Compound & Space group & Theory & Calculated direct band gap with SOC [eV] \\
\hline
Ga2SbP & P-4m2, #115 & r²SCAN+rVV10 & 0.33 \\
KMoSbO6 & Ima2, #46 & r2SCAN & 2.88 \\
Ba3Pb2(BO3)3Cl & C2221, #20 & r2SCAN & 3.33 \\
KNaPt(CN)4·3H2O & Cc, #9 & r²SCAN+rVV10 & 1.13 \\
CaLaAuTe3 & P21/m, #11 & r²SCAN+rVV10 & 0.59 \\
RbK2TlBr6 & R3 & r²SCAN+rVV10 & 2.20 \\
SbClF8 & P-1, #2 & r²SCAN+rVV10 & 3.85 \\
La2BiRhO6 & P21/c, #14 & r2SCAN & 1.55 \\
Rb2ScIO6 & R-3m, #166 & r2SCAN & 2.52 \\
Rb2PdI4 & P4/mmm, #123 & r²SCAN+rVV10 & 1.07 \\
Rb2Cd2PoO6 & C2/m & r2SCAN & 1.49 \\
RbGe2SbCl8 & P-1, #2 & r²SCAN+rVV10 & 2.41 \\
SrPbO2 & P21/m, #11 & r²SCAN+rVV10 & 2.71 \\
Rb2PbZr3O8 & R3m, #160 & r2SCAN & 3.96 \\
CaAgBiTe3 & P21/m & r²SCAN+rVV10 & 0.42 \\
PbHgBr2 & R-3m, #166 & r²SCAN+rVV10 & 1.81 \\
RbPbIO6 & P6322, #182 & r2SCAN & 2.20 \\
Cs3Zn(NO3)I4 & Pnma, #62 & r²SCAN+rVV10 & 3.37 \\
Ba5SnS6 & C2/m, #12 & r²SCAN+rVV10 & 2.27 \\
CsRb2IrBr6 & Pmmn, #59 & r²SCAN+rVV10 & 1.79 \\
KSrTaS4 & P21/m, #11 & r²SCAN+rVV10 & 2.77 \\
RaPo & Fm-3m, #225 & r²SCAN+rVV10 & 1.37 \\
K3PbS3 & C2/m, #12 & r²SCAN+rVV10 & 1.38 \\
K3Mg2PaO6 & C2/m, #12 & r2SCAN & 3.57 \\